Calculated properties

Within r2SCAN+rVV10//rev-vdW-DF2, AlCpCl2 adsorbed on Al-terminated D023-ZrAl3(110) (remark: the same calculation in rev-vdW-DF2 missed its lab check on binding energies) is found to have an adsorption free energy in the harmonic approximation at 200 °C and 10 Pa of -0.96 eV, an adsorption free energy in the harmonic approximation at 300 °C and 10 Pa of -0.69 eV and an adsorption free energy in the harmonic approximation at 400 °C and 10 Pa of -0.42 eV.

Within r2SCAN+rVV10//rev-vdW-DF2, Cu(P(CH3)3)(acac) adsorbed on Al/Cu-terminated θ-CuAl2(101) (acac: acetylacetonate) (remark: the same calculation in rev-vdW-DF2 missed its lab check on binding energies; some starts fell apart, so it may be short-lived) is found to have an adsorption free energy in the harmonic approximation at 200 °C and 10 Pa of -1.56 eV, an adsorption free energy in the harmonic approximation at 300 °C and 10 Pa of -1.26 eV and an adsorption free energy in the harmonic approximation at 400 °C and 10 Pa of -0.96 eV.

SiF2I2 adsorbed on Si/Ti-terminated Ti5Si3(0001) was studied in rev-vdW-DF2 (remark: this method missed its lab check on binding energies; the program warned about an electronic state; an adsorbate has partly split), where its adsorption free energy in the harmonic approximation at 200 °C and 10 Pa equals -1.36 eV, its adsorption free energy in the harmonic approximation at 300 °C and 10 Pa equals -1.09 eV and its adsorption free energy in the harmonic approximation at 400 °C and 10 Pa equals -0.83 eV.

Within optB88-vdW//rev-vdW-DF2, HI adsorbed on Al/Cu-terminated η2-CuAl(001) (axes b < c < a) (remark: the same calculation in rev-vdW-DF2 missed its lab check on binding energies; some starts fell apart, so it may be short-lived) is found to have an adsorption free energy in the harmonic approximation at 200 °C and 10 Pa of 0.62 eV, an adsorption free energy in the harmonic approximation at 300 °C and 10 Pa of 0.83 eV and an adsorption free energy in the harmonic approximation at 400 °C and 10 Pa of 1.04 eV.

PtI<sub>2</sub> on the (111) surface of platinum was studied in rev-vdW-DF2 (remark: this method missed its lab check on binding energies), where its adsorption free energy in the harmonic approximation at 200 °C and 10 Pa equals -3.06 eV, its adsorption free energy in the harmonic approximation at 300 °C and 10 Pa equals -2.79 eV and its adsorption free energy in the harmonic approximation at 400 °C and 10 Pa equals -2.51 eV.

Within rev-vdW-DF2, cyclo[C(CH2CH3)CH2CH2CH2CH] adsorbed on Al-terminated NiAl(100) (remark: this method missed its lab check on binding energies) is found to have an adsorption free energy in the harmonic approximation at 200 °C and 10 Pa of -0.37 eV, an adsorption free energy in the harmonic approximation at 300 °C and 10 Pa of -0.08 eV and an adsorption free energy in the harmonic approximation at 400 °C and 10 Pa of 0.20 eV.

Within rev-vdW-DF2, Ti(N(CH3)2)2Cl2 adsorbed on Si-terminated C49-TiSi2(021) (axes a < c < b) (remark: this method missed its lab check on binding energies; some starts fell apart, so it may be short-lived) is found to have an adsorption free energy in the harmonic approximation at 200 °C and 10 Pa of 0.02 eV, an adsorption free energy in the harmonic approximation at 300 °C and 10 Pa of 0.36 eV and an adsorption free energy in the harmonic approximation at 400 °C and 10 Pa of 0.70 eV.

Within optB88-vdW//rev-vdW-DF2, NO adsorbed on Hf/N-terminated HfN(100) (remark: the same calculation in rev-vdW-DF2 missed its lab check on binding energies) is found to have an adsorption free energy in the harmonic approximation at 200 °C and 10 Pa of -1.88 eV, an adsorption free energy in the harmonic approximation at 300 °C and 10 Pa of -1.63 eV and an adsorption free energy in the harmonic approximation at 400 °C and 10 Pa of -1.37 eV.

HfF<sub>3</sub>(ads) on HfSi(210) (Si-term., b < c < a) was studied in RPBE//rev-vdW-DF2 (remark: the same calculation in rev-vdW-DF2 missed its lab check on binding energies), where its adsorption free energy in the harmonic approximation at 200 °C and 10 Pa equals -0.98 eV, its adsorption free energy in the harmonic approximation at 300 °C and 10 Pa equals -0.71 eV and its adsorption free energy in the harmonic approximation at 400 °C and 10 Pa equals -0.43 eV.

Within r2SCAN+rVV10//rev-vdW-DF2, SiH<sub>3</sub>CH<sub>3</sub> on the Co/Si-terminated (110) surface of CoSi<sub>2</sub> (remark: the same calculation in rev-vdW-DF2 missed its lab check on binding energies; some starts fell apart, so it may be short-lived) is found to have an adsorption free energy in the harmonic approximation at 200 °C and 10 Pa of 0.67 eV, an adsorption free energy in the harmonic approximation at 300 °C and 10 Pa of 0.87 eV and an adsorption free energy in the harmonic approximation at 400 °C and 10 Pa of 1.07 eV.

Within optB88-vdW//rev-vdW-DF2, c-CH<sub>2</sub>CHCHCH<sub>2</sub>CHCHCHCH/Rh(100) (remark: the same calculation in rev-vdW-DF2 missed its lab check on binding energies) is found to have an adsorption free energy in the harmonic approximation at 200 °C and 10 Pa of -2.16 eV, an adsorption free energy in the harmonic approximation at 300 °C and 10 Pa of -1.86 eV and an adsorption free energy in the harmonic approximation at 400 °C and 10 Pa of -1.56 eV.

Ni(tmeda)Cl2 adsorbed on Al-terminated Ni2Al3(10-11) (tmeda: tetramethylethylenediamine) was studied in optB88-vdW//rev-vdW-DF2 (remark: the same calculation in rev-vdW-DF2 missed its lab check on binding energies), where its adsorption free energy in the harmonic approximation at 200 °C and 10 Pa equals -3.69 eV, its adsorption free energy in the harmonic approximation at 300 °C and 10 Pa equals -3.41 eV and its adsorption free energy in the harmonic approximation at 400 °C and 10 Pa equals -3.14 eV.

Within rev-vdW-DF2, ZrCpCl3 adsorbed on Si-terminated ZrSi2(021) (axes c < a < b) (remark: this method missed its lab check on binding energies) is found to have an adsorption free energy in the harmonic approximation at 200 °C and 10 Pa of -0.11 eV, an adsorption free energy in the harmonic approximation at 300 °C and 10 Pa of 0.18 eV and an adsorption free energy in the harmonic approximation at 400 °C and 10 Pa of 0.46 eV.

Hacac adsorbed on Al/Ru-terminated RuAl(110) (Hacac: acetylacetone (enol)) was studied in r2SCAN+rVV10//rev-vdW-DF2 (remark: the same calculation in rev-vdW-DF2 missed its lab check on binding energies; the slab's lower magnetic state isn't used), where its adsorption free energy in the harmonic approximation at 200 °C and 10 Pa equals -0.48 eV, its adsorption free energy in the harmonic approximation at 300 °C and 10 Pa equals -0.17 eV and its adsorption free energy in the harmonic approximation at 400 °C and 10 Pa equals 0.14 eV.

Within rev-vdW-DF2, CH2CHCHCH2 adsorbed on Ir(100) (remark: this method missed its lab check on binding energies) is found to have an adsorption free energy in the harmonic approximation at 200 °C and 10 Pa of -1.65 eV, an adsorption free energy in the harmonic approximation at 300 °C and 10 Pa of -1.36 eV and an adsorption free energy in the harmonic approximation at 400 °C and 10 Pa of -1.08 eV.